According to ωB97X-D3(BJ), gaseous Si(NMe2)3(OEt)⁺ (doublet, cation of: tris(dimethylamino)(ethoxy)silane) has a largest nitrogen–silicon–oxygen bond angle of 120 degrees.
At the ωB97X-D3(BJ) level, gaseous Si(NMe2)3(OiPr)⁺ (doublet, cation of: tris(dimethylamino)(isopropoxy)silane) shows a largest nitrogen–silicon–oxygen bond angle of 120 degrees.
According to ωB97X-D3(BJ), gaseous Si(NMe2)3(OMe)⁺ (doublet, cation of: tris(dimethylamino)(methoxy)silane) has a largest nitrogen–silicon–oxygen bond angle of 120 degrees.